Calculated properties

A neutral rhodium-site vacancy (V_Rh) in CuRh3Y2 (#166) (24-atom cell, chemical potentials of the pure elements) was studied in DFT (PBEsol), where its formation enthalpy equals 2.31 eV.
Within hybrid DFT (HSE06), yttrium on the silver site (Y_Ag) in L12 AgPt3 (1-in-8 replacement) is found to have a density of states within about 0.4 eV of the Fermi energy of 0.665 states/eV per atom.
A sheet of Cu2Sb2S5 (C2/m) (2 layers) was studied in PBEsol+DMFT, where its long-time d-shell moment in the paramagnet (maximum over sites) equals 0.029 μB, its largest instantaneous d-shell magnetic moment equals 0.454 μB and its quasiparticle mass enhancement 1/Z equals 1.013.
Within r2SCAN+D3(BJ)-ATM, Sr2La2O5 (Cmce) is found to have a theoretical widest DOS gap near the Fermi level EF of 3.926 eV and a theoretical ε(lowest unoccupied) − ε(highest occupied) of 3.926 eV.
Within WC, SnZr2 (101) (#139) (13.8 Å slab) is found to have a density of states within about 0.2 eV of the Fermi energy of 0.936 states/eV per atom.
Within hybrid DFT (HSE06), a neutral arsenic-site vacancy (V_As) in Zn2YbAs2 (#164) (30-atom simulation cell) (remark: doubtful) is found to have a density of states within about 0.4 eV of the Fermi energy of 0.203 states/eV per atom.
Within hybrid DFT (HSE06), N substituting for Ge in GeSi7 (R-3m) (under +0.8% of biaxial strain in the (0001) plane ({111} on the underlying cubic axes), 1 in 4) (remark: doubtful: it includes the strain energy of another functional's geometry) is found to have an energy of substitution of 1.81 eV.
NiCo2Ru3WTi (#24) was studied in DFT (r2SCAN), where its average distance d_avg from Ni to the 12 nearest atoms equals 2.630 Å.